Calculated properties

r²SCAN predicts that SrZnSi in P6_3/mmc (geometry optimized at the r²SCAN level) has a mean Fermi velocity of 4.61 ×10⁵ m/s.
r2SCAN+rVV10 predicts that the etch step (*Si)3Si• + SF4(g) → (*Si)3SiF + SF3(g) (the dangling bond taking F from SF4) on Si(111), with one H on each top Si atom (1.15 nm² cell) has a Si-F distance at the transition state (a bond that the reaction forms) of 2.25 Å, a F-S distance at the transition state (a bond that the reaction breaks) of 1.86 Å and a lower bound on the transition state's imaginary frequency of 297 cm-1.
PBEsol on rescaled r2SCAN geometries gives a free-standing [010] nanowire (d = 0.74 nm) of iridium monosilicide in Pnma (modeled as a periodic Ir5Si5 cell of 10 atoms) (remark: not checked against measurements) an excess energy over the bulk crystal (0 K) of 1.301 eV/atom and an excess energy per nominal surface area (0 K) of 2.75 J/m².
r2SCAN+rVV10 predicts that La substituting for Hf at the 180° domain wall on (110) in ferroelectric orthorhombic (Pca2_1) Hf0.5Zr0.5O2 (with the tetragonal pattern reversed and the polar layers in register, cations ordered in planes that alternate along c, charge -1, defect at (0.5, 0.5, 0) of the non-polar parent's cell, one defect per 74 Å² of wall) (remark: not checked against measurements; uncorrected for its images' field, which can attract the wall) has a binding energy to the wall (positive if they attract) of 0.369 eV and a size of its energy difference between the two domains of 0.000 eV.
r2SCAN on r2SCAN+rVV10 geometries gives a surface Zr atom (bonded to 6 O; 1.1 Å below the surface's top heavy atom; one of 4 alike) of clean monoclinic ZrO2(001) surface (remark: the surface is metastable, as it has a lower form) a Bader charge of Zr (ground state) of 2.60 e and a Bader charge of Zr (with the core hole, counting its charge) of 2.65 e.
HSE06 on r2SCAN geometries gives an O atom (bonded to 3 Ga at 1.86 to 1.92 Å) (the highest in coupling of 3 such) in amorphous oxide of Ga and Zn in the atomic ratio 2:1 (no defects, quench #1) (remark: such values missed their lab check; a learned potential made the glass) a quadrupole coupling C_Q of ¹⁷O of 6.67 MHz.
LC-ωPBE-D3(BJ)/SMD//B3LYP-D4 with no outer waters predicts that the aqueous conversion of [Zn(NCS)(H2O)5]⁺ (octahedral, singlet, ligand bound by 1 N) to [Zn(NCS)(H2O)4]⁺ (trigonal bipyramidal, singlet, ligand bound by 1 N) (balanced by liquid water; ligand, in any protonation state: thiocyanate) (remark: not checked against measurements) has a standard Gibbs energy change at 25 °C of -2.9 kJ/mol.
In the lab, BaPd2As2 (P4/mmm) shows a = 4.346, c = 5.758 Å (CeMg2Si2 type). r²SCAN gives BaPd2As2 in P4/mmm a lattice constant a of 4.372 Å and a lattice constant c of 5.828 Å.